First-principles data

In the lab, YVO4 (I41/amd) shows a refractive index of 1.97 (at 800 nm) and a size of the birefringence of 0.2225 (single crystal, at 633 nm, 298 K). Calculations on YVO4 [I41/amd] (gap: HSE06, wavelength: 589, thickness: 500) with an independent-particle absorption spectrum (r2SCAN, shifted to HSE06's gap) yield a computed offset of the absorption edge above E_g of 0.36 eV, a real part of the complex refractive index at 589 nm of 2.08 and a double refraction for 589 nm light of 0.182.